We ran PBEsol ΔSCF on r2SCAN+rVV10 geometries on a surface Al atom (bonded to 3 O, and to Cl of the adsorbate; 0.6 Å above the adsorbate-free surface's top heavy atom; one of 2 alike) beside reacted SiH2Cl2 (split into SiH2 (on O) and 2 × Cl (on Al)) on bare α-Al2O3(0001) (coverage 0.73 per nm²) (remark: its lab check passed, but had no case like this; other products may be lower) and found that its binding energy offset of the aluminum 2p3/2 photoemission peak from the substrate's own peak is -0.16 eV. When a surface Al atom (bonded to 6 Ru and 4 Al, and to Cl of the adsorbate; level with the adsorbate-free surface's top heavy atom) beside reacted BCl3 (split into BCl2 (on Ru) and Cl (on Al and Ru)) on bare (110) face of RuAl (adsorption density 1.00 nm⁻²) is calculated with PBEsol ΔSCF on r2SCAN+rVV10 geometries (remark: its lab check passed, but had no case like this; other products may be lower), the binding energy offset of the aluminum 2p3/2 photoemission peak from the substrate's own peak is 0.90 eV. We ran r2SCAN ΔSCF on r2SCAN+rVV10 geometries on an Al atom (bonded to 3 Cl, and to 3 O of the surface) of intact adsorbed AlCl3 on MgO(111) after surface hydroxylation, with 13.1 OH/nm² in bridging positions (adsorption density 1.09 nm⁻²) (remark: not checked against measurements) and found that its ΔE_B(Al 2p3/2) relative to Al bound to 3 Cl in AlCl3(g) is -5.37 eV, its initial-state contribution to the Al 2p3/2 core-level shift relative to Al bonded to 3 Cl in gas-phase AlCl3 is -4.25 eV and its Al 2p3/2 BE shift due to final-state effects, referenced to Al with 3 bonded Cl neighbors in AlCl3 vapor is -1.12 eV. When an Al atom (in C3H8AlO2; bonded to 2 O, and to 2 O of the surface) of the adsorbed product of the step O-AlMe(OiPr)* + H2O → O-Al(OH)(OiPr)* + CH4 (earlier: AlMe2(OiPr) monomer binds at O-H and loses Me as CH4) on α-cristobalite SiO2(101) surface with 4.9 single silanol groups per nm² (adsorption density 0.61 nm⁻²) is calculated with r2SCAN ΔSCF on r2SCAN+rVV10 geometries (remark: not checked against measurements; the product may have lower forms), the Al 2p3/2 core-electron binding energy shift (ΔCEBE) from Al attached to O and 2 C in gaseous (CH3)2AlOCH(CH3)2 is 0.47 eV, the initial-state part of the Al 2p3/2 shift (relative to Al bonded to O and 2 C in gaseous AlMe2(OiPr)) is 0.82 eV and the final-state (screening) part of the Al 2p3/2 shift (relative to Al bonded to O and 2 C in gaseous AlMe2(OiPr)) is -0.35 eV. When a surface Al atom (bonded to 6 Ni and 4 Al, and to Br of the adsorbate; level with the adsorbate-free surface's top heavy atom) beside adsorbed atomic Br on bare NiAl(110) (coverage 1.08 per nm²) is calculated with r2SCAN ΔSCF on r2SCAN+rVV10 geometries (remark: its lab check passed, but had no case like this), the binding energy offset of the aluminum 2p3/2 photoemission peak from the substrate's own peak is 0.39 eV, the initial-state part of BE(Al 2p3/2) − BE(substrate Al 2p3/2) is 0.54 eV and the ΔBE_final(Al 2p3/2) vs. substrate peak is -0.15 eV. We ran HSE06 ΔSCF on r2SCAN+rVV10 geometries on a surface Al atom (bonded to 3 N and F; 1.8 Å below the adsorbate-free surface's top heavy atom) beside intact adsorbed HfCl4 on F-covered AlN(0001) (3 F per 4 topmost Al) (adsorption density 1.00 nm⁻²) (remark: its lab check passed, but had no case like this; the slab has an unscreened polarization field; the slab's own field lowers the top's lines by roughly 0.55 eV against the substrate's; a bond of the surface opens) and found that its binding energy offset of the aluminum 2p3/2 photoemission peak from the substrate's own peak is 0.87 eV. We ran PBEsol ΔSCF on r2SCAN+rVV10 geometries on an Al atom (in CH3Al; bonded to C, and to 3 Si of the surface) of reacted AlHMe2 (split into CH4Al (on Si) and CH3 (on Si)) on bare Si(100), with buckled dimers (p(2×2)) (coverage 0.85 per nm²) (remark: not checked against measurements; other products may be lower) and found that its core-level Al 2p3/2 binding-energy shift (relative to Al bonded to H and 2 C in gaseous AlHMe2) is -1.38 eV. When an Al atom (in C2H6Al; bonded to 2 C, and to 3 Mo of the surface) of the adsorbed product of the step AlMe3 → AlMe2* + Me* on pristine molybdenum (110) substrate (adsorption density 0.89 nm⁻²) is calculated with RPBE ΔSCF on r2SCAN+rVV10 geometries (remark: not checked against measurements; the product may have lower forms), the core-level Al 2p3/2 binding-energy shift (relative to Al bonded to 3 C in gaseous AlMe3, after adding the adsorbate-free surface's work function) is -2.57 eV. When an Al atom (bonded to O and 2 C, and to N of the surface) of intact adsorbed AlMe2(OiPr) on bare (100) face of TiN (adsorption density 0.86 nm⁻²) is calculated with PBEsol ΔSCF on r2SCAN+rVV10 geometries (remark: not checked against measurements; the hole is probably overscreened in this small cell), the core-level Al 2p3/2 binding-energy shift (relative to Al bonded to O and 2 C in gaseous AlMe2(OiPr), after adding the adsorbate-free surface's work function) is -2.83 eV. When an Al atom (bonded to 3 C, and to Si and Co of the surface) of intact adsorbed AlEt3 on bare CoSi2(111), ending in a Si-Co-Si trilayer (coverage 0.91 per nm²) is calculated with r2SCAN ΔSCF on r2SCAN+rVV10 geometries (remark: not checked against measurements; at best metastable, as a reacted form is lower), the core-level Al 2p3/2 binding-energy shift (relative to Al bonded to 3 C in gaseous AlEt3, after adding the adsorbate-free surface's work function) is -1.14 eV, the initial-state part of the Al 2p3/2 shift (relative to Al bonded to 3 C in gaseous AlEt3, after adding the adsorbate-free surface's work function) is 1.45 eV and the final-state (screening) part of the Al 2p3/2 shift (relative to Al bonded to 3 C in gaseous AlEt3, after adding the adsorbate-free surface's work function) is -2.59 eV.